Calculated properties

Calculations on a neutral native Zn interstitial in Mg3Y3AgCuZn (No. 174) (calculated in a cell of 27 atoms) with LDA (remark: doubtful: a label or description may not fit the structure that was computed) yield a mean density of states in a window of roughly ±0.4 eV centred on EF of 0.762 states/eV per atom.
Calculations on Au6InBi5 (No. 155) with HSEsol yield a mean density of states in a window of roughly ±0.4 eV centred on EF of 0.345 states/eV per atom.
With r2SCAN+rVV10, we obtain for Ca2IrNi4Sb3 (C222) a mean density of states in a window of roughly ±0.4 eV centred on EF of 0.801 states/eV per atom.
With r2SCAN+D3(BJ), we obtain for P on the S site (next to 2 Mo and 1 Zr) in Zr2WMoS8 (No. 25) (sublattice concentration 1/16) a mean density of states in a window of roughly ±0.4 eV centred on EF of 0.435 states/eV per atom.
With optB86b-vdW, we obtain for La3Ru (No. 62) a mean density of states in a window of roughly ±0.4 eV centred on EF of 1.166 states/eV per atom.
Calculations on a neutral missing Ru atom (next to 4 Co, 4 Ru and 4 Ta) in Ta2Ru3Co3 (No. 99) (calculated in a cell of 32 atoms) with MVS yield a mean density of states in a window of roughly ±0.4 eV centred on EF of 1.152 states/eV per atom.
Calculations on neutral antisite In on the Ga sublattice (site 1 of 4) in MgIn2Ga9 (No. 123) (calculated in a cell of 24 atoms) with HSE06 yield a mean density of states in a window of roughly ±0.4 eV centred on EF of 0.366 states/eV per atom.
Calculations on WTiMo2S8 (No. 44) with HSEsol yield a mean density of states in a window of roughly ±0.4 eV centred on EF of 0.173 states/eV per atom.
With r2SCAN, we obtain for vanadium on the Nb site (site 2 of 2) in TaNb2N3 (No. 44) (sublattice concentration 1/8) a mean density of states in a window of roughly ±0.4 eV centred on EF of 0.107 states/eV per atom.
Calculations on Si on the Pd site (site 1 of 2) in D022 NbPd3 (3.7% Si substitution) with HSE06 yield a mean density of states in a window of roughly ±0.4 eV centred on EF of 0.362 states/eV per atom.
With r2SCAN, we obtain for Zr on the vanadium site in L10 VRh (sublattice concentration 1/16) a mean density of states in a window of roughly ±0.4 eV centred on EF of 1.014 states/eV per atom.
Calculations on PdAgSn4 (No. 123) with HSE06 (remark: doubtful) yield a mean density of states in a window of roughly ±0.4 eV centred on EF of 0.414 states/eV per atom.
With LDA, we obtain for a neutral O interstitial in Nb4GaS8 (F-43m) (26-atom cell) a mean density of states in a window of roughly ±0.4 eV centred on EF of 0.363 states/eV per atom.
Calculations on Cu substituting for Zn in Ta2FeIr2NiZn2 (P-4m2) (1 in 8) with SG4 yield a mean density of states in a window of roughly ±0.4 eV centred on EF of 0.497 states/eV per atom.
Calculations on a neutral single vacancy (site 1 of 2) in Ir (No. 12) (calculated in a cell of 27 atoms) with r2SCAN yield a mean density of states in a window of roughly ±0.4 eV centred on EF of 1.040 states/eV per atom.
Calculations on Cl substituting for Te (6-fold site) in Nb3Te4 (P63/m) (1 in 16) with WC yield a mean density of states in a window of roughly ±0.4 eV centred on EF of 0.435 states/eV per atom.
With HISS, we obtain for a neutral native Ti interstitial in Ti5Ge2Sb (No. 140) (calculated in a cell of 32 atoms) a mean density of states in a window of roughly ±0.4 eV centred on EF of 0.582 states/eV per atom.
With PBEsol, we obtain for Y2ZnSi (No. 12) a mean density of states in a window of roughly ±0.4 eV centred on EF of 0.507 states/eV per atom.
Calculations on Al substituting for Ge in A15 Mo3Ge (Pm-3n) (12.5% Al) with PBEsol yield a mean density of states in a window of roughly ±0.4 eV centred on EF of 0.499 states/eV per atom.
With HSE06, we obtain for TaCo2Ni (No. 166) a mean density of states in a window of roughly ±0.4 eV centred on EF of 0.440 states/eV per atom.
With HSE06, we obtain for Fe on the Cu site in CuO (No. 87) (sublattice concentration 1/16) (remark: doubtful: the cells may be in different spin or electronic states, so their differences needn't come from the stated change) a mean density of states in a window of roughly ±0.4 eV centred on EF of 0.140 states/eV per atom.
Calculations on Se on the Si site in 1T-SiTe2 (5.56% Se substitution) with rVV10 (remark: doubtful: the k-mesh, or the interpolation on it, may be too coarse) yield a mean density of states in a window of roughly ±0.4 eV centred on EF of 0.516 states/eV per atom.
With WC, we obtain for NiAuSnSb (P3m1) a mean density of states in a window of roughly ±0.4 eV centred on EF of 0.463 states/eV per atom.
Calculations on Ti6Ni7Al16 (Fm-3m) with HISS yield a mean density of states in a window of roughly ±0.4 eV centred on EF of 0.238 states/eV per atom.
With HSE06+D3(BJ), we obtain for a neutral native Ta interstitial in TaNb2WSe8 (No. 25) (calculated in a cell of 24 atoms) a mean density of states in a window of roughly ±0.4 eV centred on EF of 0.234 states/eV per atom.
With r2SCAN, we obtain for Bi substituting for Ge in Ti3Ge (I4/mmm) (1 in 9) a mean density of states in a window of roughly ±0.4 eV centred on EF of 1.036 states/eV per atom.
With PBEsol, we obtain for MgYRh2Sn2 (No. 12) a mean density of states in a window of roughly ±0.4 eV centred on EF of 0.496 states/eV per atom.
Calculations on V2MnOs (No. 123) with PBEsol yield a mean density of states in a window of roughly ±0.4 eV centred on EF of 0.982 states/eV per atom.
Calculations on S on the Se site (site 1 of 2) in Y4ZnSe3 (No. 139) (sublattice concentration 1/12) with r2SCAN+D3(BJ) yield a mean density of states in a window of roughly ±0.4 eV centred on EF of 0.431 states/eV per atom.
With r2SCAN+SOC, we obtain for the neutral H interstitial in TiNbMo6 (No. 38) (calculated in a cell of 32 atoms) a mean density of states in a window of roughly ±0.4 eV centred on EF of 0.570 states/eV per atom.
Calculations on Na on the Ge site in A15 V3Ge (sublattice concentration 1/8) with PBEsol yield a mean density of states in a window of roughly ±0.4 eV centred on EF of 1.241 states/eV per atom.
With LDA, we obtain for CoPtGe2 (No. 11) a mean density of states in a window of roughly ±0.4 eV centred on EF of 0.345 states/eV per atom.